DFT results

We ran r²SCAN on YTaNbIr₂ (space group I4̄m2) (remark: metallic, and in good metals electrons carry most of the heat) and found that its bulk over shear modulus is 2.92, its longitudinal sound speed is 4.61 km/s, its transverse sound speed is 2.24 km/s, its mean sound speed is 2.51 km/s, its Debye temperature is 274 K and its minimum lattice thermal conductivity is 0.68 W/(m K). We ran r²SCAN on YAuO3 (space group P21/m) and found that its shear modulus is 61.0 GPa, its Young's modulus is 157 GPa, its Poisson ratio is 0.29, its density is 8.66 g/cm³, its hydrostatic bulk modulus is 102 GPa and its universal anisotropy index is 2.4. We ran r2SCAN+rVV10 on CsPuTe2 (space group R-3m) and found that its volume is 40.9 Å³ per atom. When Y₂MnAlC (space group P4/mmm) is calculated with r²SCAN, the permittivity at 633 nm (ε1) is 6.0 and the permittivity at 633 nm (ε2) is 19.